Q: What does SevenNet-l3i5 (machine-learned potential) give for TlHgF3 (Pm-3m)?
A: The Hill shear modulus is 9.76 GPa, the Young's modulus E in the Hill approximation is 27.80 GPa, the single-crystal elastic constant C11 is 92.88 GPa, the single-crystal elastic constant C12 is 44.99 GPa, the single-crystal elastic constant C44 is 4.81 GPa and the Hill-averaged Poisson ratio is 0.424.

Task: estimate the PET-OMat-S (machine-learned potential) result for ordered AuTe0.25Se0.25S1.5 (P1) (remark: doubtful: it relaxed to a cell whose proportions differ from the given one's by over 8%).
Answer: Hill shear modulus 6.82 GPa, Young's modulus E in the Hill approximation 16.66 GPa, Hill-averaged Poisson ratio 0.223, aggregate compressional wave velocity VP 1.788 km s⁻¹, isotropic aggregate VS 1.068 km s⁻¹ and elastic-constant Debye temperature TD 116.6 K

Task: estimate the PBEsol result for KLuO2 (P63/mmc) (at 10 GPa).
Answer: Hill shear modulus 72.37 GPa, Young's modulus E in the Hill approximation 184.5 GPa, single-crystal elastic constant C11 260.6 GPa, single-crystal elastic constant C12 91.64 GPa and single-crystal elastic constant C13 76.47 GPa

Q: What does PET-OMat-S (machine-learned potential) give for LaPd4Al3 (C2/m)?
A: The Hill shear modulus is 37.23 GPa, the Young's modulus E in the Hill approximation is 99.53 GPa, the Hill-averaged Poisson ratio is 0.337, the aggregate compressional wave velocity VP is 4.506 km s⁻¹, the isotropic aggregate VS is 2.236 km s⁻¹ and the elastic-constant Debye temperature TD is 285.1 K.